Calculated properties

r2SCAN run on WMo6(001) surface in C2/m, 10.4 Å film finished: electronic density of states near the Fermi level (within about 0.2 eV) = 0.865 states/eV per atom
HSE06@PBE run on Pb4SeS3, 2D form finished: ionization potential (IP) = 4.7 eV
PBEsol run on fcc iridium(001) surface, 9.6 Å film finished: avg. NN distance rNN = 2.648 Å, film thickness measured between the outermost atomic centers = 7.493 Å, shortest interatomic contact = 2.633 Å
PBE run on zinc-blende tin carbide(110) surface, 10.7 Å film, hydrogen-capped finished: CBM depth below vacuum = 3.0 eV
rev-vdW-DF2 run on GeBi2Sb2Te7 in P-3m1, Te_Sb⁰, 36-atom cell, from the pure elements (remark: doubtful) finished: ΔEf = 1.0 eV
PBEsol run on GeSi9C2 in P1, V_C⁰ (site 1 of 2), 24-atom cell finished: electronic density of states near the Fermi level (within about 0.4 eV) = 0.170 states/eV per atom
LDA run on δ′-niobium nitride(10-10) surface, 10.3 Å film (remark: doubtful: it includes the strain energy of another functional's geometry) finished: specific surface energy = 2.8 J/m2
SCAN run on HfZrN2 in P-3m1, V_N⁰ (next to 6 Zr), 32-atom cell, from the pure elements (remark: doubtful: it includes the strain energy of another functional's geometry) finished: ΔEf = 3.9 eV
PBE run on InGaPAs(11-20) surface in R3m, 4.1 Å film finished: avg. NN distance rNN = 2.441 Å, film thickness measured between the outermost atomic centers = 2.932 Å, shortest interatomic contact = 2.311 Å
PW91 run on MnP-type MoAs in Pnma, (001) surface, 6.4 Å film (remark: doubtful: it includes the strain energy of another functional's geometry) finished: specific surface energy = 1.7 J/m2
PBE0@PBE run on beta-NaFeO2-type lithium indium diselenide(010) surface, 4.3 Å film finished: ionization potential (IP) = 7.2 eV
HSE06@PBE run on β-Si3N4 in P63/m, (0001) surface, 5.9 Å film finished: CBM depth below vacuum = 3.4 eV; vs experiment: Si3N4 (amorphous): electron affinity = 2 eV